Simulation summary

| compound | space group | case | theory | remark | shortest bond length from Cr to its first coordination sphere [Å] | longest center-to-vertex distance in the Cr coordination polyhedron [Å] |
|---|---|---|---|---|---|---|
| CrCo₂PdN | P4/mmm | uniaxially strained by +2.4% along [001], zero transverse strain | DFT-r2SCAN | doubtful: two programs disagree under PBEsol | 2.015 | 2.015 |
| Cr₄CP₃ | C2 | - | DFT-r2SCAN | - | 1.862 | 2.708 |